Calculated properties

compound; space group; system; method; remark; result; experimental value
Rb3TaTe4; I-43m; ε_biax = +1.2% in the (001) plane; vdW-DF2; -; theoretical minimum direct band gap 1.307 eV; -
chalcopyrite ZnGeAs2; I-42d; 0.5 GPa; PBEsol+SOC; doubtful: the gap is so narrow that the bands may be crossed or inverted; theoretical minimum direct band gap 0.125 eV; ZnGeAs2 (I-42d) at ambient pressure: band gap = 1.15 eV
Pb2Y2ZnW2O12; R-3; -; HSE06; -; theoretical minimum direct band gap 3.786 eV; -
Cu2CdGeSe2Te2; C2; ε_biax = -2.4% in the (010) plane; HSE06; -; "theoretical minimum direct band gap 0.809 eV; total energy per atom referenced to zero strain 6.644 meV/atom; mean in-plane stress σ∥ (positive = tensile) -1.604 GPa"; -
Ba2BiSbO6; R-3; -1% biaxial strain in the (0001) plane; GW (G0W0@HSE06); -; "theoretical minimum direct band gap 4.582 eV; median photon energy of the optical transitions 9.392 eV"; -
ordered Mg0.4Cd0.4Zn0.2Te; Cm; -; HSE06; -; theoretical minimum direct band gap 2.336 eV; -
InGa6Sb7; R3; -; HISS; -; "theoretical minimum direct band gap 0.946 eV; direction-averaged hole mass mh (harmonic mean) 0.095 m₀"; -
Pb2GeSiP4; I-4; -; optB88-vdW; -; theoretical minimum direct band gap 0.390 eV; -
monoclinic Ga2Se3; -; -1% uniaxial deformation along [001]; HSEsol; -; theoretical minimum direct band gap 2.001 eV; unstrained Ga2Se3 (β, Cc): band gap = 1.98 eV (300 K, electrical)
CaNiCl6; R-3; -; HSE06; -; "theoretical minimum direct band gap 1.966 eV; modulus of rigidity (Hill average) 12.87 GPa; aggregate Young's modulus Y (VRH) 32.88 GPa; elastic stiffness constant C11 38.38 GPa; elastic stiffness constant C12 10.47 GPa; elastic stiffness constant C13 19.85 GPa"; -
MgPb2Zn3Te6; P3m1; -; HLE16; -; theoretical minimum direct band gap 1.971 eV; -
KTlO; C2/m; -; GW (G0W0@HSE06); -; theoretical minimum direct band gap 3.059 eV; -